DFT results

HISS+SOC predicts that rhombohedral I6 In2 Rb1 Y1 (R3) has a calculated band gap of 3.35 eV. DFT-PBEsol gives β-silver aluminum oxide (+1.2% shear strain between [001] and [010]) (remark: doubtful) a static dielectric constant of 9.9. HSEsol gives InAu2Sb (R-3m) (+2.4% uniaxial strain along [1-100]) a density of states within about 0.2 eV of the Fermi level of 0.373 states/eV per atom, a mean Fermi velocity of 12.50 10⁵ m/s and a uniaxial stress, positive in tension of -0.273 GPa. DFT-HSE06 gives TlSe-type In0.5Ga0.5Te (I4/mcm) (-1% biaxial strain in the (110) plane) a volume of 30.3 Å³/atom.